r2SCAN on HSE06 geometries run on aluminum nitride, beryllium–titanium complex (Be_Al–Ti_Al), charge -1, spin 1/2, about Cs symmetry, nucleus: Al with 4 N at 1.87 to 1.92 Å, 3.26 Å from the atom with the most spin, mean of 2 alike (remark: the sign means little, as η is near 1) finished: aluminum-27 nuclear quadrupole coupling eQV_zz/h = 3.14 MHz
PBEsol on HSE06 geometries run on alpha-Al2O3 (R-3c), Bi on Al's site, charge +1, spin 1/2, about C3 symmetry, nucleus: Al with 6 O at 1.80 to 1.98 Å, 2.96 Å from the atom with the most spin, mean of 3 alike finished: aluminum-27 nuclear quadrupole coupling eQV_zz/h = -3.54 MHz, N↑ − N↓ in the atom's Voronoi cell = -0.001 electrons